Calculated properties

- 3C-SiC, Ir-on-Si substitution (Ir_Si), charge state +1: r2SCAN + T-matrix (remark: not checked against measurements; the defect's scattering is probably a little low; a weak resonance can come from the cell's size) phonon frequency at the scattering resonance 3.5 THz
- a-HfO2 with an OH site density of 6.7 sites/nm², trichloro(cyclopentadienyl)hafnium adsorbed, cell footprint 1.19 nm²: transition-state theory on ωB97M-V//r2SCAN+rVV10 (remark: not checked against measurements; one patch of a glass that a learned potential made) Arrhenius parameter Ea of molecular desorption at 250 °C 2.44 eV, log10 of the rate coefficient for molecular desorption in s⁻¹ at 150 °C -9.8, log10 of the rate coefficient for molecular desorption in s⁻¹ at 250 °C -4.3, log10 of the rate coefficient for molecular desorption in s⁻¹ at 350 °C -0.5, log10 of the rate coefficient for molecular desorption in s⁻¹ at 450 °C 2.2
- SiF2 adsorbed on the clean Mo(110) surface, non-dissociative adsorption, θ = 0.89 nm⁻²: vdW-DF2 shortest adsorbate–surface Si–Mo distance 2.50 Å
- initially clean RuAl(110) after adsorption of 1.0 S atoms per nm², removal of one surface atom as Ru(g), simulation cell with a 1.00 nm² cross-section parallel to the surface: r2SCAN+rVV10 (remark: not checked against measurements; an upper bound; r2SCAN+rVV10's magnetism here may be an artefact) energy required for removal at the least strongly held site found, any ligands being taken from the surface 7.72 eV
- the second transition state in the aqueous cleavage of the Si-F bond of Si(OH)3-F by water (helped by H3PO4), 3 further explicit waters, etchant at 1 mol/L, associative path; at this point: H transfer: ωB97M-V/SMD//B3LYP-D4 Si–F(leaving group) Wiberg bond index 0.52, q_IAO(central Si) 1.92 e, leaving F atom charge (IAO) -0.64 e
- an O vacancy holding one H in amorphous In-Ga-Zn oxide (In:Ga:Zn = 3:1:2), mean over sites: DD-PBE0 (remark: a learned potential made the glass; not checked against measurements; leaves out levels buried in the valence band, so may be too shallow; some of its traps are shallow in r2SCAN, and may ionise in a larger cell) Ed − EC (filled KS defect level), q = -1 -1.29 eV
- an interstitial O2 molecule in amorphous In-Ga-Zn oxide (In:Ga:Zn = 1:1:2), at a site beside a void where it rests at charge 0 as a triplet O2 molecule, with O bonded to no metal, and O bonded to no metal: HSE06 (remark: a learned potential made the glass; not checked against measurements, and a related check on crystals missed; one site in one model) (0/1-) defect level below the bottom of the conduction band 0.65 eV
- shorted FeCAP made of (001)-oriented Pca21 Hf0.5Zr0.5O2 and (0001)-oriented, molybdenum-terminated MoN electrodes, 8 cation planes thick, ordered alloy, NiAs-type MoN strained to fit the film, abrupt single-domain model, polarization counted from cubic fluorite, planes counted from the interface that the polarization points away from: r2SCAN+rVV10 (remark: not checked against measurements; the electrode is strained by up to 8.1%) DOS at the Fermi level in cation layer 1 0.047 per eV per cation, DOS at the Fermi level in cation layer 2 0.0046 per eV per cation, DOS at the Fermi level in cation layer 3 0.00016 per eV per cation, DOS at the Fermi level in cation layer 4 1.3e-05 per eV per cation, DOS at the Fermi level in cation layer 5 4.4e-05 per eV per cation, DOS at the Fermi level in cation layer 6 0.00043 per eV per cation
- amorphous MgAl2O4, reaction Al-O + H2O → Al-OH + H-O of one molecule with one Al-O bond, at one 1.84 Å bond picked for a low transition state, with the attacked Al bonded to 5 O, and the leaving O to 2 Al and 1 Mg at angles of 94° and 141° to the bond: r2SCAN on r2SCAN+rVV10 geometries (remark: the same calculation in r2SCAN+rVV10 missed its lab check on reaction energies; a learned potential made the glass; other bonds change too; the search is unsure in glasses with a metal) product-state energy with the free molecule plus empty glass as the zero of energy (negative = more stable) -0.46 eV
- BHBr⁺ + H + 2e⁻ channel in electron ionization of gaseous BH2Br: ωB97M-V//ωB97X-D3(BJ) (remark: not checked against measurements) thermochemical threshold at 0 K 11.83 eV
- wurtzite AlN with Si on 6.25% of the cation sites and compensating vacancies on 2.08% of the cation sites, stress-free, one quasi-random Al44Si3N48 cell, lowest unconstrained path found for polarization reversal in 48 formula units: HSE06 on r2SCAN+rVV10 geometries calculated bandgap energy (at the transition state) 4.1 eV
- CoSi2 (space group Fm-3m), free-standing 1.77 nm thick (100) film, 13 atomic layers, both faces Si-terminated: r2SCAN separation of atomic planes 1 and 2 from the top after relaxation 1.300 Å, separation of atomic planes 2 and 3 from the top after relaxation 1.330 Å, separation of atomic planes 3 and 4 from the top after relaxation 1.314 Å
- substitutional fluorine impurity (F_O) in amorphous In-Ga-Zn-O of composition In:Ga:Zn = 1:3:6, on O site, pre-defect bond distances to Ga/Zn/Zn = 1.79/1.90/2.00 Å, EC − EF = 0, w.r.t. ½F2 and ½O2: HSE06 (relaxed in HSE06) (remark: a learned potential made the glass; not checked against measurements; one site in one model; a lower form of another sort isn't counted) formation energy in charge state +1 -0.32 eV
- α-Al2O3, P-on-Al substitution (P_Al), total spin moment of 0 μB in the +2 charge state and 1 μB in the +1 charge state: HSE06 (remark: one charge is never the lowest (negative U); from an extrapolated curve; such values missed their lab check) reorganisation energy λ for q = +1, starting at the q = +2 equilibrium geometry 2.87 eV, Huang-Rhys parameter for charge state +1, from the relaxed geometry of charge state +2 59
- monoanion [TiO(C2H4NO2)(OH)2(H2O)]⁻ in water solution, distorted octahedral, singlet, ligand bound by 1 amine N and 1 carboxyl O; ligand, in any protonation state: glycinate: ωB97M-V/SMD//B3LYP-D4 with no outer waters highest occupied molecular orbital (HOMO) energy -9.903 eV, LUMO eigenvalue (state may have diffuse character) 0.787 eV, continuum solvation energy -347.8 kJ mol⁻¹, μ (center-of-mass origin) 9.20 D
- amorphous SiO2 surface bearing 4.1 OH groups per nm², reaction O-H* + O-ZrCl3* → (O)2ZrCl2* + HCl (later ligand exchange; following O-H* + ZrCl4 → O-ZrCl3* + HCl; the grafted Zr is bonded to one O and one OH of the surface), cell cross-section 1.45 nm² parallel to the surface: transition-state theory on rev-vdW-DF2//r2SCAN+rVV10 (remark: r2SCAN+rVV10 missed its lab check on barriers; a higher saddle may lie on the way; one patch of a glass that a learned potential made; the products lie above the transition state; the saddle may be that of another motion) common logarithm of the reaction rate constant over the barrier (s⁻¹) at T = 100 °C 8.1, common logarithm of the reaction rate constant over the barrier (s⁻¹) at T = 200 °C 9.0, common logarithm of the reaction rate constant over the barrier (s⁻¹) at T = 300 °C 9.7, common logarithm of the reaction rate constant over the barrier (s⁻¹) at T = 400 °C 10.1
- extra sodium atom in compacted amorphous SiO2, Fermi level in the centre of the gap: HSE06 on r2SCAN geometries (remark: not checked against measurements; the glass is a bond-switching model) minimum-energy charge state q 1 e
- KNb4O6 (space group No. 123), structure optimized with r2SCAN: PBEsol + Boltzmann transport with a constant mean free path (remark: the same calculation in r2SCAN missed its lab check) single-band carrier concentration at 295 K from the absolute value of the mean RH 3.67 ×10²² cm⁻³, Hall mobility μH at 295 K per nanometer of mean free path 0.941 cm²/Vs
- YGaI (space group No. 164), structure optimized with r2SCAN: r2SCAN (remark: without dispersion, so weakly bound layers or chains may lie too far apart) ballistic conductance per unit area across the (0001) plane 0.0294 ×10¹⁵ S/m², ballistic conductance per unit area across the (10-10) plane 0.0803 ×10¹⁵ S/m², ballistic conductance per unit area across the (11-20) plane 0.0800 ×10¹⁵ S/m², ballistic conductance per unit area across the (10-11) plane 0.0786 ×10¹⁵ S/m²
- amorphous InGaZnO4 cooled from the melt at 270 K/ps, Zn atom (bonded to 4 O; 3.24 Å from the defect) at interstitial H (charge -1; as a hydroxyl; nearest metals Zn at 2.4 Å, Zn at 2.5 Å, Ga at 2.5 Å, Zn at 2.9 Å and Zn at 3.1 Å): r2SCAN (remark: such values missed their lab check; a learned potential made the glass; metals trap two of the electrons, and in HSE06 such forms are almost never as stable as charge +1) nuclear quadrupole coupling constant C_Q of ⁶⁷Zn 17.6 MHz, EFG asymmetry parameter η 0.61
- polar orthorhombic ZrO2 with C substituting for 3.12% of the cations, fully relaxed, single Zr31CO64 SQS: r2SCAN+rVV10 mean atomic charge of C from Bader analysis 2.36 e, mean atomic charge of Zr from Bader analysis 2.69 e, mean atomic charge of O from Bader analysis -1.34 e
- step H2O* + Cl* → HCl* + OH* on Al3Ti(110) with Al termination: r2SCAN+rVV10//rev-vdW-DF2 (remark: the same calculation in rev-vdW-DF2 missed its lab check; a lower minimum lies just before the saddle) energy barrier measured from the isolated adsorbed reactants 0.65 eV
- adsorbate-free AlN(10-10), ordered monolayer of the thiol C8H18S (R-SH → RS* + H*, R = octyl, H* on a surface anion), packing density 3.24 molecules/nm², 1 per supercell: optB88-vdW on rev-vdW-DF2 geometries (remark: not checked against measurements) monolayer formation energy per molecule from the uncoated substrate and the vapor (negative values favorable) -3.92 eV
- gas-phase dissociation tBu⁺ → CMe2⁺ + CH3, parent molecule: tert-butyl radical: ωB97M-V//ωB97X-D3(BJ) (remark: not checked against measurements) 0 K dissociation energy 4.87 eV